DFT results

At the DFT-r2SCAN level, YAg2ScF12 in P-1, triclinic shows a magnetic moment of 0.00 μ_B/atom.
According to DFT-HSE06, LiAlTe2 in I-42d, tetragonal has a calculated VBM–CBM gap of 3.13 eV.
At the DFT-r2SCAN level, Li2Mg2Ga5Al in R3m, rhombohedral shows a formation enthalpy of -0.22 eV per atom.
According to DFT-r2SCAN, CaIn2Pb2 in C2/m, monoclinic has a calculated VBM–CBM gap of 0.00 eV.
According to a learned potential, at 300 K with vibrations, on a structure that the potential relaxed and DFT didn't, Rh3In3Ge4 in Im-3m, cubic has a vibrationally corrected equilibrium volume at 300 K (machine learning interatomic potential) of 17.93 Å³/atom.
At the DFT-r2SCAN level, AgPO3 in P21/c, monoclinic shows a formation enthalpy of -1.67 eV per atom.
At the DFT-r2SCAN level, Hf6OsTe2 in P-62m, hexagonal shows a calculated VBM–CBM gap of 0.00 eV.
At the DFT-r2SCAN level, BaMgAsH in P3m1, trigonal shows a hydrostatic piezoelectric strain constant of 18.6 pC/N, a minimum principal strain per unit electric field along the polar axis of -4.2 pC/N, a maximum shear-mode piezoelectric charge constant among all cuts of 30.1 pC/N and a maximum thickness-shear mode (TSM) coupling k² of 14.3 %.